| compound | space group | case | measured | method | remark | result |
|---|---|---|---|---|---|---|
| ZrCuSi<sub>2</sub> (100) | P4/nmm, no. 129 | d<sub>slab</sub> = 5.5 Å | - | PET-MAD-S 1.6 (machine-learned potential) | - | specific surface energy 2.1 J/m² |
| MgCd<sub>2</sub>Zn<sub>2</sub>HgO<sub>6</sub> | Cm, no. 8 | - | - | DFT-PBEsol | - | cell volume per atom 14 Å3/atom |
| α-mercury(I) molybdate | C2/c, no. 15 | nanosheet, 1-layer-thick film | - | rev-vdW-DF2 | - | energy of cleavage 0.5 J/m² |
| W<sub>3</sub>MoSi<sub>8</sub> | Immm, no. 71 | - | - | DFT-PBE | - | cell parameter a 4.563 Å; lattice parameter b 7.869 Å; cell parameter along the c axis 9.127 Å |
| tantalum(IV) carbide (110) | F-43m, no. 216 | d<sub>slab</sub> = 8.4 Å | TaC (phase not stated): mean surface energy = 1.29 J/m² (1373 K) | DFT-r2SCAN | doubtful: it includes the strain energy of another functional's geometry | specific surface energy 2.4 J/m² |
| Ge<sub>4</sub>Si<sub>3</sub>C | R3m, no. 160 | aluminum on the silicon site (Al<sub>Si</sub>) (site 1 of 3), 1 of 12 replaced | - | GFN1-xTB (tight binding) | - | electronic DOS in a window of about ±0.4 eV centered on the Fermi energy 0.230 states/eV per atom |
| MgMn4O6 | P-1 | Fe substituting for Mn (site 1 of 2), 1 in 12 | - | DFT-PBEsol | - | substitution energy 0.8 eV |
| orthorhombic NiGe | Pnma | (010) surface, 5.2 Å film | - | DFT-PBE | - | average distance from each atom to its closest neighbor 2.331 Å; film thickness t from the outermost nuclear positions 3.354 Å; minimum distance between any two atoms 2.328 Å |
| SrCaTe2 | P4/mmm | (110) surface, 16.2 Å film | - | DFT-r2SCAN | - | specific surface energy 0.3 J/m² |
| TiCoCuAl | P4mm, no. 99 | - | - | SevenNet-0 (machine-learned potential) | - | frequency of the lowest Γ-point optical mode (negative values denote imaginary frequencies) 127.0 cm⁻¹ |
| Sn2SbBr | P-6m2 | (11-20) surface, 8.5 Å film | - | PET-OMAD-S (machine-learned potential) | - | specific surface energy 0.4 J/m² |
| NaLiGa<sub>8</sub> | C2/m, no. 12 | - | - | DFT-PBEsol | - | cell volume per atom 19 Å3/atom |